DFT results

VSiO$_{3}$ (C2/c) by r2SCAN, Reuss's bound at 300 K => Reuss bulk modulus K$_{R}$ at 300 K (r2SCAN) 140.3 GPa
zincblende germanium carbide by r2SCAN, Reuss's bound at 300 K => Reuss bulk modulus K$_{R}$ at 300 K (r2SCAN) 183.8 GPa
Th3N4 (R-3m) by r2SCAN, Reuss's bound at 300 K => Reuss bulk modulus K$_{R}$ at 300 K (r2SCAN) 142.0 GPa
AlSiP$_{3}$ (Pnma) by r2SCAN, Reuss's bound at 300 K => Reuss bulk modulus K$_{R}$ at 300 K (r2SCAN) 87.6 GPa